DFT results

Ca3Mn2Cu2Sb4 in P-3m1
functional: r²SCAN
sizes of spin moments (with spin-orbit coupling, Mn): 4.21 μB

IrSc₂O₆ in P4₂/mnm
functional: r²SCAN
sizes of spin moments (with spin-orbit coupling, Ir): 1.02 μB
sizes of spin moments (with spin-orbit coupling, O): 0.14 μB

U₂AcK₃Te₆ in C2/m
functional: r2SCAN+rVV10
sizes of spin moments (with spin-orbit coupling, U): 2.67 μB
net spin moment (with spin-orbit coupling): 5.79 μB per formula unit

Ni₁₄FeTa in P4/mmm
functional: r²SCAN
sizes of spin moments (with spin-orbit coupling, Fe): 3.28 μB
net spin moment (with spin-orbit coupling): 10.65 μB per formula unit

BiPd₆Mn in P4/mmm
functional: r²SCAN
sizes of spin moments (with spin-orbit coupling, Mn): 4.24 μB
sizes of spin moments (with spin-orbit coupling, Pd): 0.11 μB
net spin moment (with spin-orbit coupling): 4.94 μB per formula unit

PaHTeBr in R3m
functional: r2SCAN+rVV10
sizes of spin moments (with spin-orbit coupling, Pa): 0.71 μB
net spin moment (with spin-orbit coupling): 0.94 μB per formula unit

BiGd₃O₇ in Cmcm
functional: r²SCAN
sizes of spin moments (with spin-orbit coupling, Gd): 6.82 μB

Ga₂Pt₅Fe in Cmmm
functional: r²SCAN
sizes of spin moments (with spin-orbit coupling, Fe): 3.33 μB

CuKFr₂F₆ in Fm-3m
functional: r²SCAN
sizes of spin moments (with spin-orbit coupling, Cu): 1.21 μB

Ra₄Mn₃CmO₁₂ in R-3m
functional: r2SCAN+U
sizes of spin moments (with spin-orbit coupling, Mn): 2.61 μB
sizes of spin moments (with spin-orbit coupling, Cm): 5.45 μB
net spin moment (with spin-orbit coupling): 8.81 μB per formula unit

NiMnSb₂ in P-3m1
functional: r²SCAN
sizes of spin moments (with spin-orbit coupling, Mn): 3.85 μB

NbTa₂Ti₈ in C2/m
functional: r²SCAN
sizes of spin moments (with spin-orbit coupling, Nb): 0.40 μB
net spin moment (with spin-orbit coupling): 1.57 μB per formula unit

FeTl₃Cl₆ in Cmc2₁
functional: r2SCAN+U+rVV10
sizes of spin moments (with spin-orbit coupling, Fe): 3.87 μB

NpCaNa₂Se₄ in P2/m
functional: r2SCAN+rVV10
sizes of spin moments (with spin-orbit coupling, Np): 2.89 μB

CrSb₂F in I4/mmm
functional: r²SCAN
sizes of spin moments (with spin-orbit coupling, Cr): 3.57 μB

Ir₂CrScSb₂ in Pmn2₁
functional: r²SCAN
sizes of spin moments (with spin-orbit coupling, Cr): 2.88 μB

TiCdYbSbO₇ in Imma
functional: r²SCAN
sizes of spin moments (with spin-orbit coupling, Yb): 0.83 μB
net spin moment (with spin-orbit coupling): 0.92 μB per formula unit

SnMnRbBr₅ in C2/c
functional: r2SCAN+U+rVV10
sizes of spin moments (with spin-orbit coupling, Mn): 4.42 μB

MnTaP in P-62m
functional: r²SCAN
sizes of spin moments (with spin-orbit coupling, Mn): 2.37 μB
net spin moment (with spin-orbit coupling): 0.73 μB per formula unit

RbBiMnCl6 in P-31c
functional: r2SCAN+U+rVV10
sizes of spin moments (with spin-orbit coupling, Mn): 4.50 μB
net spin moment (with spin-orbit coupling): 5.00 μB per formula unit

Ac2NiNpO8 in P-1
functional: r2SCAN+U
sizes of spin moments (with spin-orbit coupling, Ni): 0.86 μB
net spin moment (with spin-orbit coupling): 1.00 μB per formula unit

InMnHf₄ in C2/c
functional: r²SCAN
sizes of spin moments (with spin-orbit coupling, Hf): 0.20 μB
sizes of spin moments (with spin-orbit coupling, Mn): 2.17 μB

CrWHf in Imma
functional: r²SCAN
sizes of spin moments (with spin-orbit coupling, Cr): 1.14 μB

SnVSb in Fmmm
functional: r²SCAN
sizes of spin moments (with spin-orbit coupling, V): 1.95 μB